First-principles data

We ran transition-state theory on optB88-vdW//r²SCAN+rVV10 on the reaction [C4H9Si]H* + Ru(EtCp)2 → [C4H9Si]Ru(EtCp)* + EtCpH (Ru(EtCp)2 = bis(ethylcyclopentadienyl)ruthenium) at a full inhibitor layer of butylsilane (bound by SiH3(nBu) → SiC4H10* + H2; 6.3 per nm²) on bare Ru(0001) (1.57 nm² cell, gas at 10 Pa) (remark: not checked against measurements; from a constrained structure, not a true saddle; the reference layer relaxed to a lower form; with estimated vibrations) and found that its lg(k/s⁻¹) for the reaction starting from the adsorbed state, 250 °C is -92.4. We ran r²SCAN+rVV10 on tris(cyclopentadienyl)lanthanum adsorbed on a full inhibitor layer of aniline (bound by aniline + OH* → C6H6N* + H2O; 4.2 per nm²), less one molecule per cell, on amorphous HfO2 surface bearing 6.7 OH groups per nm² (1.19 nm² cell) (remark: not checked against measurements; one patch of a glass that a learned potential made) and found that its E_ads of the molecule (negative = bound) is -1.16 eV. We ran rev-vdW-DF2//r²SCAN+rVV10 on (cyclopentadienyl)tris(dimethylamido)hafnium adsorbed on F-terminated TiN(111) (a full F monolayer on the sites of the next N layer) (0.93 nm² cell) (remark: not checked against measurements) and found that its E_ads of the molecule (negative = bound) is -0.59 eV. We ran transition-state theory on r²SCAN+rVV10 on the reaction [C4H12NSi]* + CoCp(CO)2 → [C4H12NSi]Co(C5H5)(CO)* + CO (CoCp(CO)2 = dicarbonyl(cyclopentadienyl)cobalt) at a full inhibitor layer of bis(dimethylamino)dimethylsilane (bound by SiMe2(NMe2)2 + H* → SiC4H12N* + C2H7N; 2.1 per nm²), less one molecule per cell, on amorphous SiO2 surface bearing 4.1 OH groups per nm² (1.45 nm² cell, gas at 10 Pa) (remark: not checked against measurements; one patch of a glass that a learned potential made; the reference layer relaxed to a lower form; the slab has a lower form; with estimated vibrations) and found that its E_a(from adsorbed state, 250 °C) in the Arrhenius rate law is 1.83 eV, its log10 of the frequency factor for reaction of the adsorbed molecule in s⁻¹ at 250 °C is 12.8, its lg(k/s⁻¹) for the reaction starting from the adsorbed state, 250 °C is -4.8, its log10 k_r (reverse reaction, k_r in s⁻¹) at 250 °C is 11.6 and its log10 of the reactive uptake coefficient at 250 °C is -16.7. When the reaction [C6H5N]H* + Hf(NMe2)4 → [C6H5N]Hf(NMe2)3* + HNMe2 (Hf(NMe2)4 = tetrakis(dimethylamido)hafnium) at a full inhibitor layer of aniline (bound by aniline → C6H6N* + ½ H2; 3.7 per nm²), less one molecule per cell, on clean Cu(110) surface (1.08 nm² cell) is calculated with optB88-vdW//r²SCAN+rVV10 (remark: not checked against measurements), the TS energy relative to separated reactants is -0.66 eV, the ΔE‡ (from the adsorbed state) is 0.92 eV, the reaction energy to the adsorbed products, relative to the separated reactants is -0.73 eV and the overall reaction energy, separated reactants to separated products is -0.69 eV. When the reaction [C4H9S]* + MoOF4 → F* + [C4H9S]MoOF3* at a full inhibitor layer of butanethiol (bound by BuSH → C4H9S* + ½ H2; 6.1 per nm²) on bare W(110) (1.48 nm² cell, gas at 10 Pa) is calculated with transition-state theory on r²SCAN+rVV10 (remark: not checked against measurements; from a constrained structure, not a true saddle; the adsorbed precursor is ionized, so this holds only at about one per cell; the separated products may be too high; the top may be a constrained point on the way into the layer; with estimated vibrations), the log₁₀ of the net reaction rate per surface site (s⁻¹) at 250 °C, side reactions ignored is -7.9, the log₁₀ of the net reaction rate per surface site (s⁻¹) at 400 °C, side reactions ignored is -6.3 and the log₁₀ of the net reaction rate per surface site (s⁻¹) at 550 °C, side reactions ignored is -5.3. We ran optB88-vdW//r²SCAN+rVV10 on the reaction CHO2* + H2 → HCOOH + H* at a full inhibitor layer of HCOOH (bound by HCOOH → CHO2* + ½ H2; 7.2 per nm²) on bare Mo(110) (1.54 nm² cell) (remark: r2SCAN+rVV10 missed its lab check on layers' densities and losses) and found that its reaction energy to the adsorbed products, relative to the separated reactants is 0.63 eV, its overall reaction energy, separated reactants to separated products is 1.80 eV and its E_des of the gaseous product is 1.17 eV. When the reaction MoO2Cl2 → MoO2Cl* + Cl* at a full inhibitor layer of aniline (bound by aniline → C6H6N* + ½ H2; 3.9 per nm²), less one molecule per cell, on bare TaN(100), cubic phase, distorted (1.54 nm² cell, gas at 10 Pa) is calculated with transition-state theory on rev-vdW-DF2//r²SCAN+rVV10 (remark: not checked against measurements; from a constrained structure, not a true saddle; its electronic state is in doubt; the ideal slab's distortion is peculiar to this cell; with estimated vibrations), the log₁₀ of the net reaction rate per surface site (s⁻¹) at 250 °C, side reactions ignored is 4.2, the log₁₀ of the net reaction rate per surface site (s⁻¹) at 400 °C, side reactions ignored is 4.2 and the log₁₀ of the net reaction rate per surface site (s⁻¹) at 550 °C, side reactions ignored is 4.1.